DFT results

- Rh₃BaGe₆ (space group Cmcm): r2SCAN formation energy -0.5 eV/atom